DFT results

[GFN1-xTB (tight binding)] cubic ordered Mg0.5Zn0.5Ga2O4 in F-43m, +2.4% biaxial strain parallel to (110): strain energy = 6.785 meV/atom, mean biaxial stress (tension positive) = 3.888 GPa
[PBE+D3(BJ)] trigonal Cd2ZnCl6 in P-3m1, uniaxial [11-20] strain of +1.5%: strain energy = 0.552 meV/atom, uniaxial tensile stress (negative in compression) = 0.495 GPa
[MACE-MPA-0 (machine-learned potential)] tetragonal SrPbTi2O6 in P4/mmm, -2% biaxial strain parallel to (001): strain energy = 10.79 meV/atom, mean biaxial stress (tension positive) = -7.277 GPa
[PET-OMAD-S+D3(BJ) (machine-learned potential)] orthorhombic perovskite BaTiO3, +2% biaxial strain parallel to (010): strain energy = 10.02 meV/atom, mean biaxial stress (tension positive) = 6.150 GPa
[rigid-ion Morse (force field)] monoclinic Sc2Ti2O7 in C2/m, [100] axis strained by +1.5%, remaining dimensions unchanged: strain energy = 1.874 meV/atom, uniaxial tensile stress (negative in compression) = 2.954 GPa
[MACE-MPA-0 (machine-learned potential)] Mg2CdHgTe4 in Cm, -1.5% biaxial strain in the (001) plane: strain energy = 2.357 meV/atom, mean biaxial stress (tension positive) = -0.711 GPa
[PET-OMat-S (machine-learned potential)] tetragonal PtNiCu6 in P4/mmm, +4.5% biaxial strain parallel to (001): strain energy = 13.43 meV/atom, mean biaxial stress (tension positive) = 3.262 GPa
[PET-OMat-S (machine-learned potential)] trigonal ordered CdS0.25Se0.5Te0.25 in P3m1, +1% equibiaxial strain in (0001), other strain components zero: strain energy = 1.871 meV/atom, mean biaxial stress (tension positive) = 0.942 GPa
[PET-MAD-S 1.6 (machine-learned potential)] monoclinic ordered Hf0.5Zr0.5TaO4 in Pm, [100] axis strained by -4.5%, remaining dimensions unchanged: strain energy = 27.52 meV/atom, uniaxial tensile stress (negative in compression) = -18.23 GPa
[rigid-ion Morse (force field)] monoclinic ordered Ba0.5Sr0.5TiO3 in Pm, uniaxial [100] strain of +3% (remark: doubtful): strain energy = 4.683 meV/atom, uniaxial tensile stress (negative in compression) = 3.890 GPa
[PBE] CaMg2Sb2 in P-3m1, +1.2% biaxial strain in the (10-10) plane: strain energy = 1.924 meV/atom, mean biaxial stress (tension positive) = 0.892 GPa
[PET-MAD-S 1.6 (machine-learned potential)] 21R-SiC, +0.8% biaxial strain parallel to (0001): strain energy = 2.266 meV/atom, mean biaxial stress (tension positive) = 4.295 GPa
[PET-MAD-S 1.6 (machine-learned potential)] orthorhombic Pb3HfNb2O9 in Cmmm, -1% biaxial strain parallel to (100): strain energy = 2.496 meV/atom, mean biaxial stress (tension positive) = -3.051 GPa
[r2SCAN] orthorhombic Na4TiP2O9 in Cmme, uniaxial [001] strain of +1%: strain energy = 0.342 meV/atom, uniaxial tensile stress (negative in compression) = 0.839 GPa
[SevenNet-0 (machine-learned potential)] monoclinic RuCo2NiSi8 in C2/m, +1% equibiaxial strain in (010), other strain components zero: strain energy = 2.745 meV/atom, mean biaxial stress (tension positive) = 3.160 GPa
[LDA] orthorhombic MgZn2O3 in Imm2, +0.8% biaxial strain parallel to (001): strain energy = 0.398 meV/atom, mean biaxial stress (tension positive) = 0.677 GPa
[EAM (force field)] orthorhombic CoFe in Amm2, [001] axis strained by -1.5%, remaining dimensions unchanged: strain energy = 2.695 meV/atom, uniaxial tensile stress (negative in compression) = -5.142 GPa
[MACE-MPA-0 (machine-learned potential)] monoclinic TiRuO4 in P21/c, +3% equibiaxial strain in (010), other strain components zero: strain energy = 28.64 meV/atom, mean biaxial stress (tension positive) = 14.22 GPa
[AM05] rock-salt ScN in Fm-3m, +1% uniaxial strain along [001]: strain energy = 1.227 meV/atom, uniaxial tensile stress (negative in compression) = 3.541 GPa
[PW91] monoclinic Cs5RbBr6 in P2/m, [100] axis strained by -2.4%, remaining dimensions unchanged: strain energy = 2.070 meV/atom, uniaxial tensile stress (negative in compression) = -0.717 GPa
[GFN1-xTB (tight binding)] wurtzite InAs in P63mc, shear strain of +2.25% between the [1-100] and [11-20] directions: strain energy = 0.651 meV/atom, shear stress τ = 0.323 GPa
[SevenNet-0 (machine-learned potential)] MgCdAl4O8 in F-43m, -3% biaxial strain in the (001) plane: strain energy = 10.93 meV/atom, mean biaxial stress (tension positive) = -5.886 GPa
[PBEsol] rhombohedral ordered Ge0.75Si0.25 in R-3m, +1% biaxial strain parallel to (0001): strain energy = 2.267 meV/atom, mean biaxial stress (tension positive) = 1.725 GPa
[PBE] wurtzite BeO, shear strain of +3.38% between the [0001] and [11-20] directions: strain energy = 4.341 meV/atom, shear stress τ = 4.723 GPa